Calculated properties

At the r2SCAN+rVV10 level, C$_9$H$_{13}$ClN$_2$O$_2$ (space group No. 2) shows a B/G of 3.03, a longitudinal speed of sound of 3.47 km s⁻¹, a shear wave velocity of 1.66 km s⁻¹, a Debye sound velocity v$_D$ of 1.87 km s⁻¹, a θ$_D$ of 265 K and a κ$_L$,min of 0.85 W/m·K.
At the r²SCAN level, PdSc$_2$Si$_3$ (space group No. 8) shows an electronic DOS at the Fermi energy of 0.39 per eV per atom.
At the r²SCAN level, CdPd$_5$ (space group No. 65) shows a V/N of 15.5 Å³ per atom.
According to r²SCAN, Ga$_4$La$_2$NiSn$_2$ (space group No. 139) has an orbital-resolved DOS at E$_F$ for Sn 5p (eV⁻¹ per Sn atom) of 0.27.
According to r2SCAN+U, Cs$_2$F$_6$KMo (space group No. 225) has a ΔE$_f$ of -3.04 eV per atom.
According to r²SCAN, FeIr$_3$Zr$_8$ (space group No. 21) has a maximum local spin magnetic moment μ$_{spin}$ within a sphere of 1.74 Bohr magnetons.
At the r²SCAN level, Sc5RuAl2 (space group Pbam) shows an interband ε$_2$ at 0.5 eV of 62, an interband ε$_2$ at 0.75 eV of 44, an interband ε$_2$ at 1 eV of 33, an interband ε$_2$ at 1.25 eV of 29, an interband ε$_2$ at 1.5 eV of 26 and an interband ε$_2$ at 2 eV of 19.
According to r²SCAN, Ge$_2$Mg$_6$Si (space group No. 71) has a Ge 4s PDOS per atom integrated over occupied states of 1.7, an occupied Ge 4s band center relative to the valence band maximum of -8.58 eV, a Ge 4p PDOS per atom integrated over occupied states of 4.7, an occupied Ge 4p band center relative to the valence band maximum of -2.28 eV, a Si 3p PDOS per atom integrated over occupied states of 4.6 and an occupied Si 3p band center relative to the valence band maximum of -2.31 eV.
According to r²SCAN, KCr3Se3 (space group P63/m) has a magnitude of e²qQ/h at the Cr site of 10.2 MHz, a maximum chromium nuclear quadrupole resonance (NQR) frequency of 5.67 MHz, a V$_{zz}$(Se) of -6.20 ×10²¹ V/m² and an asymmetry parameter η of the Se EFG tensor of 0.39.
At the r²SCAN level, Sr2CuO2Br (space group R-3m) shows a B/G of 2.61, a longitudinal speed of sound of 4.29 km s⁻¹, a shear wave velocity of 2.16 km s⁻¹, a Debye sound velocity v$_D$ of 2.42 km s⁻¹, a θ$_D$ of 256 K and a κ$_L$,min of 0.60 W/m·K.
At the r²SCAN level, CuHgO$_4$Ra$_2$ (space group No. 123) shows an effective mass of electrons in the (001) plane of 0.60 mₑ.
According to r²SCAN, AgF$_6$LiPu (space group No. 163) has a V/N of 14.8 Å³ per atom.